Computed values

Task: estimate the r2SCAN result for orthorhombic InGaPAs in Pmm2 (under biaxial strain of +1.6% in the (001) plane, other dimensions fixed).
Answer: effective mass of electrons 0.05 m0

Task: estimate the r2SCAN result for NaBaAgHfS4 in P-42c.
Answer: effective mass of electrons 0.87 m0

Task: estimate the SOGGA result for tetragonal AgCuAl<sub>2</sub>S<sub>4</sub> in I-42m (15 GPa).
Answer: effective mass of electrons 0.49 m0

Q: What does LDA give for triclinic C<sub>10</sub>H<sub>8</sub>BrNO<sub>2</sub>S in P-1?
A: The effective mass of electrons is 1.84 m0.

Q: What does r²SCAN+D3(BJ) give for trigonal Mo<sub>2</sub>W<sub>2</sub>S<sub>7</sub>Te in P3m1 (uniaxial [11-20] strain of +1.6%) (remark: doubtful: the gap is so narrow that the bands may be inverted)?
A: The effective mass of electrons is 0.42 m0.

Task: estimate the HSEsol result for cubic LiZrCoSi in F-43m (fixed LiZrIrSi cell).
Answer: effective mass of electrons 1.12 m0

Q: What does PBEsol give for rhombohedral Bi<sub>6</sub>O<sub>8</sub>Te in R-3?
A: The effective mass of electrons is 0.48 m0.

Task: estimate the PBEsol result for rhombohedral K<sub>5</sub>AuP<sub>2</sub> in R-3m.
Answer: effective mass of electrons 0.26 m0

Task: estimate the vdW-DF-cx result for cubic AgBC<sub>4</sub>N<sub>4</sub> in P-43m (6 GPa) (remark: doubtful).
Answer: effective mass of electrons 2.98 m0

Q: What does r²SCAN+D3(BJ) give for trigonal AlPSnS in P3m1?
A: The effective mass of electrons is 0.49 m0.

Q: What does r²SCAN+D3(BJ) give for orthorhombic AgC<sub>4</sub>N<sub>3</sub> in Ima2 (2 GPa) (remark: doubtful)?
A: The effective mass of electrons is 3.11 m0.

Q: What does GFN1-xTB (tight binding) give for Mo3SSe5 in Cm (-1.5% biaxial strain in the (001) plane)?
A: The effective mass of electrons is 0.88 m0.

Q: What does PBEsol give for Hf3ZrO8 in I-42m?
A: The effective mass of electrons is 0.82 m0.

Task: estimate the TASK result for tetragonal In<sub>2</sub>B<sub>3</sub>N<sub>5</sub> in I-4m2 (2 GPa).
Answer: effective mass of electrons 0.25 m0

Q: What does rev-vdW-DF2 give for AlGa3TeSeS2 in P1, #1 (50% unlike-species pairs, P1 ordering) (remark: doubtful: it relaxed to a cell whose proportions differ from the given one's by over 8%)?
A: The effective mass of electrons is 0.19 m0.

Task: estimate the r²SCAN+D3(BJ) result for hexagonal MgPtO<sub>3</sub> in P6<sub>3</sub>22 (remark: doubtful).
Answer: effective mass of electrons 1.32 m0

Task: estimate the HSE06 result for trigonal Mg<sub>2</sub>CdZnS<sub>4</sub> in P3m1.
Answer: effective mass of electrons 0.23 m0

Q: What does r2SCAN give for Mg2HgZn2Te5 in R3m?
A: The effective mass of electrons is 0.10 m0.

Task: estimate the optB88-vdW result for rhombohedral Rb<sub>3</sub>KIn<sub>4</sub>Sb<sub>4</sub>H<sub>4</sub> in R3m.
Answer: effective mass of electrons 0.06 m0

Q: What does GAM give for monoclinic C<sub>12</sub>H<sub>8</sub>O<sub>2</sub>S in C2/c?
A: The effective mass of electrons is 3.90 m0.

Q: What does TM give for rhombohedral CS<sub>14</sub> in R-3m?
A: The effective mass of electrons is 0.67 m0.

Q: What does rev-vdW-DF2 give for monoclinic ZrSn<sub>2</sub>S<sub>4</sub>Se<sub>2</sub> in C2/m (under biaxial strain of -1.5% in the (001) plane) (remark: doubtful: the gap is so narrow that the bands may be inverted)?
A: The effective mass of electrons is 0.75 m0.

Task: estimate the rVV10 result for monoclinic C<sub>5</sub>F<sub>2</sub>BrI<sub>2</sub>N in P2<sub>1</sub>/c.
Answer: effective mass of electrons 1.78 m0

Q: What does PBEsol give for RbNaPb2P2 in P3m1 (remark: doubtful)?
A: The effective mass of electrons is 0.22 m0.

Q: What does PBEsol give for rhombohedral BiFeO3 in R3c (-2% biaxial strain in the (11-20) plane)?
A: The effective mass of electrons is 2.61 m0.

Q: What does vdW-DF-C09 give for trigonal MgZnSe<sub>2</sub> in P3m1 (+4.5% axial strain along [0001] at fixed cross-section)?
A: The effective mass of electrons is 0.13 m0.

Task: estimate the MGGAC result for Hf2TeOH2Br2 in Pm.
Answer: effective mass of electrons 0.88 m0

Q: What does HSE06 give for YAB (YAl<sub>3</sub>B<sub>4</sub>O<sub>12</sub>) in R32?
A: The effective mass of electrons is 2.15 m0.

Q: What does rSCAN give for TlCu7O4 in C2/m?
A: The effective mass of electrons is 0.23 m0.

Q: What does r²SCAN+D3(BJ) give for orthorhombic N in Immm (3 GPa)?
A: The effective mass of electrons is 1.44 m0.

Task: estimate the PBEsol result for orthorhombic Ag<sub>2</sub>SbScSe<sub>4</sub> in Ama2 (remark: doubtful: the gap is so narrow that the bands may be inverted).
Answer: effective mass of electrons 0.75 m0

Q: What does PBEsol give for NaBaZnSb in F-43m?
A: The effective mass of electrons is 0.19 m0.